compound  space group  case  functional  remark  result
Si-rich a-SiN:H with 13 at.% H (Si52N56H16 model)  -  reaction Si-H + H2O → Si-OH + H2 of one molecule with one Si-H bond, site-averaged over 3 representative bonds  r2SCAN+rVV10  this method missed its lab check on reaction energies; the glass is a bond-switching model  reaction energy E_rxn (w.r.t. the isolated molecule and bare glass, by-product outgassed, negative if downhill) -1.09 eV
decomposition of chemisorbed or physisorbed CH3I to surface-bound CH3 and I on Al/Ir-terminated IrAl(110)  -  -  r2SCAN+rVV10//rev-vdW-DF2  not checked against measurements  energy of reaction with all species adsorbed separately -1.22 eV
gaseous CH2=CMeCOOMe  -  name: methyl methacrylate  ωB97M-V//ωB97X-D3(BJ)  -  vertical ionization energy 9.92 eV; adiabatic ionization energy 9.40 eV
cubic In2O3  -  Ga on the In site (GaIn), 1 × 10²⁰ cm⁻³ defects in the +2 charge state on S6 indium sites, excluding phonon scattering by free carriers  PBEsol (partly with r2SCAN force constants) + T-matrix and Boltzmann transport  the same calculation in r2SCAN missed its lab check on dopants that give free carriers; the defect's scattering is probably a little low; rough, as an atom is too loosely held to be harmonic  kL (T = 300 K, boundary scattering length 20 nm) 2.93 W/(m K); kL (T = 300 K, boundary scattering length 100 nm) 4.31 W/(m K); kL (T = 300 K, boundary scattering length 1000 nm) 6.79 W/(m K)
corundum (Al2O3)  -  Ga on the Al site (GaAl), charge -1, spin 1/2, about C3 symmetry, nucleus: Al with 6 O at 1.81 to 1.99 Å, 3.67 Å from the atom with the most spin, mean of 3 alike  DD-PBE0 on HSE06 geometries  this charge is never the stable one; the isotropic part lacks core polarization  ²⁷Al isotropic hyperfine coupling constant 7.86 MHz; ²⁷Al anisotropic hyperfine constant b (A∥ = a + 2b) 0.40 MHz
adsorbate-free Co (0001) facet  -  surface Co atom (bonded to H and 9 Co, and to Si of the adsorbate; 0.1 Å above the adsorbate-free surface's top heavy atom; one of 6 alike) beside reacted trisilylamine (split into H8NSi3 (on Co) and H (on Co)), areal coverage of 1.19 per square nanometer  r2SCAN ΔSCF on r2SCAN+rVV10 geometries  its lab check passed, but had no case like this; other products may be lower; about the mean of a spin-split line  XPS chemical shift of Co 2p3/2 from the substrate component 0.07 eV; initial-state Co 2p3/2 chemical shift referenced to the substrate signal -0.10 eV; screening component of the substrate-referenced cobalt 2p3/2 binding-energy shift 0.17 eV
regular O atom near the interface of amorphous Al2O3 on β-Ga2O3(-201)  -  5.0 Å into the amorphous Al2O3 from interface 1, total charge +1, reaction: O-H → H on another O, sought towards the channel's middle  r2SCAN + harmonic transition-state theory  one path at one site in one model; the products have a lower arrangement; only H's modes are counted; no tunnelling; not checked against measurements  KIE (kH/kD) of the reverse reaction at 125 °C 3.9; KIE (kH/kD) of the reverse reaction at 400 °C 2.4
Cu  Fm-3m  cleavage fracture on a (111) plane decorated with Zn_Cu substitutional defects, 4.52 Zn atoms/nm² (1 per 4 primitive surface cells), charge-neutral supercell, cleaved between atomic layers 2.06 Å apart  DFT-r2SCAN  -  energy per unit area to pull the two halves far apart without relaxation 2.966 J/m^2
orthorhombic (oIII, Pca2_1) ZrO2 with 1.56% of its oxygen sites left vacant without charge compensation  -  monodomain (001) film under -2% biaxial epitaxial strain, Zr32O63 cell, long axis along 1, polarization (relative to fluorite) along 3  r2SCAN+rVV10  not checked against measurements  C11 440 GPa; C22 385 GPa; C33 388 GPa; C23 141 GPa; C13 136 GPa; C12 197 GPa
SiH3SiH2 adsorbed on Si-terminated tetragonal MoSi2(112) precovered with 4.0 N(CH3)2 per nm²  -  1.24 nm² cell  optB88-vdW//rev-vdW-DF2  the same calculation in rev-vdW-DF2 missed its lab check on clean surfaces  E_form using SiH4 gas and H2 gas as references -0.37 eV; change in adsorption energy relative to the clean surface (positive = weaker binding) 0.56 eV
aqueous oxidation of the Si-Si bond of Si(OH)-Si across the dimer of a nine-atom cage cut from Si(100) and capped with H (a cluster model of silicon) by HO2⁻  -  stepwise oxidation mechanism, 3 additional explicit waters, etchant concentration 1 mol/L  ωB97M-V/SMD//B3LYP-D4  this method missed its lab check  Gibbs energy of activation at 25 °C taken as the largest increase from the reactants or any preceding minimum 33.9 kJ/mol; base-10 logarithm of the per-bond Eyring rate in s⁻¹ at 25 °C and an etchant concentration of 1 mol L⁻¹ 6.9
silicon dangling bond with two silicon back bonds and one oxygen back bond near the interface of aluminum-doped HfO2 on SiO2/Si(001)  -  0.5 Å into the Si from interface 1, the upper (001) face of Si against SiO2, total charge 0, reaction: Si• + H2 → Si-H + H  LC-ωPBE  one path at one site in one model; the same calculation in HSE06 missed its lab check  EIS − E(DB⁰) − E(H2, gas) 0.14 eV; apparent activation energy relative to the separated neutral dangling bond and gas-phase H2 1.00 eV; ΔEFS vs. DB⁰ + H2(g) 0.89 eV; ΔE(∞), reactants and products each at infinite separation 0.78 eV
the gas-phase reaction [La(iPr)3]2 → 2 La(iPr)3  -  -  a collision-limit estimate on PBE0-D3(BJ)  not checked against measurements  log10(k∞,max/s⁻¹) at 200 °C 3.4; log10(k∞,max/s⁻¹) at 300 °C 6.3; log10(k∞,max/s⁻¹) at 400 °C 8.3
gaseous InCl2(dmp)⁺  -  doublet, cation of: dichloro(3-dimethylaminopropyl)indium  ωB97X-D3(BJ)  -  zero point energy (ZPE) 4.646 eV
chlorine at the coincidence-lattice interface of iridium (111) with the (0001) face of β-phase Si3N4  -  one solute per 1.60 nm² of interface, lattice-matched at 25:3 surface cells with a 30° twist, mismatch strain of 3.2% and 3.2% taken up by Si3N4  DFT-PBEsol  not checked against measurements; an idealized interface, with no sites tried inside the Si3N4  solute segregation energy to the lowest-energy site from a substitutional site in bulk Ir (negative if bound) -4.24 eV
ferroelectric orthorhombic HfO2  -  Ca interstitial (Ca_i), ground-state configuration along the migration path  DFT-HSE06  depends on the cell's size; a rival form or path lies close; not checked against measurements  minimum eigenvalue of the elastic dipole tensor P(q = +2), electron chemical potential at the VBM (positive for a defect that expands the host) 25.6 eV; middle eigenvalue of the elastic dipole tensor, charge state +2, EF at the valence band maximum (positive for lattice expansion) 26.1 eV; elastic dipole tensor, max. principal value (q = +2, EF at VBM, > 0 for expansion) 33.4 eV
α-BeO  -  Cu interstitial (Cu_i)  DFT-r2SCAN  the spin is unsure; a lower state may be missing  no. of unpaired e⁻ (charge +3) 2; no. of unpaired e⁻ (charge +2) 1; no. of unpaired e⁻ (charge +1) 0.0; no. of unpaired e⁻ (charge -1) 0.0; m_loc(Cu), q = +3, PAW-sphere projection 0.91 Bohr magnetons; m_loc(Cu), q = +2, PAW-sphere projection 0.62 Bohr magnetons
Ru(0001)/a-HfO2/Ru(0001)  -  O atom (bonded to 3 Hf at 2.02 to 2.15 Å; 1.6 Å from the defect's centre; 3.1 Å into the amorphous HfO2 from the electrode's outer plane) at an O vacancy (2.2 Å into the amorphous HfO2 from the electrode's outer plane) in a stack  r2SCAN ΔSCF  atoms' shifts narrowly missed their lab check; one small model of the interface; the stack has a lower, rebuilt form; includes a wider rearrangement of the stack; the oxide's binding energies are probably too high  O 1s BE (vs. EF, calibrated to one measured line) 530.35 eV
reconstructed, initially bare β-Ga2O3(010) surface with 5.1 HF/nm² adsorbed  -  removal of one surface atom as GaF3(g), 1.37 nm² surface cell  RPBE//r2SCAN+rVV10  not checked against measurements; a rebuilt layer, which a real surface needn't reach; an upper bound  lowest removal energy found among the sites, with any ligands supplied by the surface 2.74 eV
dissociative attachment process e + GaH3(PH3) → H + GaH2(PH3)⁻ in the gas phase  -  -  r2SCAN-D4//ωB97X-D3(BJ)  not checked against measurements  thermochemical onset at 0 K 2.34 eV
Ir  Fm-3m  randomly distributed H interstitials, concentration of 2.9 per 100 host sites  LDA on PBEsol geometries  -  electronic density of states at the Fermi energy, N(EF) 0.85 states/(eV atom)
an adlayer of atomic P on Ni/Si-terminated NiSi(010) (axes b < a < c)  -  1.16 nm² cell  rev-vdW-DF2  at best metastable in rev-vdW-DF2  work function at an adsorbate density of 15.6 nm⁻² 4.92 eV; mean Bader charge per adsorbate at 15.6 per nm² -0.21 e
reaction CoH(tmeda)Cl* → Co(tmeda)Cl* + H* on Al/Co-terminated CoAl(110)  -  tmeda: tetramethylethylenediamine  harmonic transition-state theory on optB88-vdW//rev-vdW-DF2  the same calculation in rev-vdW-DF2 missed its lab check on barriers  common logarithm of the rate constant of the back reaction in s⁻¹ per site, at 300 °C and unit coverages 10.6
3C-SiC  -  Bi on the C site (BiC)  r2SCAN with HSE06 band edges + a hydrogenic model with r2SCAN's band mass  spin-orbit coupling matters here, and is left out; this method missed its lab check  (+1/0) defect level above the top of the valence band 2.19 eV; (+1/0) defect level below the bottom of the conduction band 0.04 eV
gas-phase dissociative ionization e⁻ + NiF(dmap) → NiF⁺ + dmap + 2 e⁻  -  dmap: 1-dimethylamino-2-propoxo  ωB97M-V//ωB97X-D3(BJ)  not checked against measurements  thermochemical onset at 0 K 13.77 eV
gaseous RuS⁻  -  quartet, anion of: ruthenium monosulfide  PBE0-D3(BJ)//ωB97X-D3(BJ)  -  electronic energy difference (sextet minus quartet) 0.27 eV
elementary step Rh(CH3CH(CH2)CH3)F3* → RhF3* + CH3CH(CH2)CH3* over Al–Rh-terminated RhAl(110)  -  -  harmonic transition-state theory on rev-vdW-DF2  this method missed its lab check on barriers; an earlier saddle may be higher  log10 of the forward rate constant in s⁻¹ at 200 °C 1.1; log10 of the forward rate constant in s⁻¹ at 300 °C 3.3; log10 of the forward rate constant in s⁻¹ at 400 °C 4.8; common logarithm of the rate constant of the back reaction in s⁻¹ per site, at 300 °C and unit coverages 13.0
free pair of neutral cobalt and zirconium atoms  -  lowest state found, E(AB) − E(A) − E(B)  scalar-relativistic PBE0  not checked against measurements  interaction energy at a separation of 1.2 Å 31.98 eV; interaction energy at a separation of 1.3 Å 17.40 eV; interaction energy at a separation of 1.4 Å 8.657 eV; interaction energy at a separation of 1.5 Å 3.592 eV; interaction energy at a separation of 1.6 Å 0.795 eV; interaction energy at a separation of 1.8 Å -1.292 eV
single Rh atom on S-deficient freestanding monolayer 1T-PtS2, with a closest pair of S atoms removed from the top and bottom surfaces  -  adsorption geometry, 46-atom sheet under periodic boundary conditions  r2SCAN+rVV10  -  HOMO energy relative to the vacuum level on the atom's side -6.00 eV; bottom empty electronic level, measured from the vacuum level on the side where the atom sits -5.23 eV
non-crystalline SiO2 with 4.1 surface OH groups per square nanometer  -  reaction O-H* + Hf(MeCp)2Me(OMe) → O-Hf(MeCp)2Me* + MeOH (Hf(MeCp)2Me(OMe) = methoxo(methyl)bis(methylcyclopentadienyl)hafnium) at a full inhibitor layer of (dimethylamino)trimethylsilane (bound by SiMe3(NMe2) + H* → SiC3H9* + C2H7N; 2.8 per nm²), less one molecule per cell,, 1.45 nm² supercell  optB88-vdW//r2SCAN+rVV10  not checked against measurements; one patch of a glass that a learned potential made; the separated products may be too high; the slab has a lower form  reaction energy between isolated reactants and isolated products 0.07 eV
MgO (magnesium oxide)  -  Au on the Mg site (AuMg), defect charge -1, conc. 1E20 cm-3, temp. 300 K, relaxation-time approx., w/o free-carrier scattering  r2SCAN + T-matrix and Boltzmann transport  this method missed its lab check on dopants that give free carriers; the defect's scattering is probably a little low; may not be converged in the phonon mesh  50% accumulation frequency of the lattice thermal conductivity 6.8 THz; mean free path below which phonons carry 50% of the heat 23 nm
ML α-In2Se3  -  at -4% biaxial strain, in a form with sixfold metals and the middle anion moved along a lattice vector, on the polar form's lattice  DFT-PBEsol  not checked against measurements  energy relative to the polar phase -103.37 meV per 5-atom cell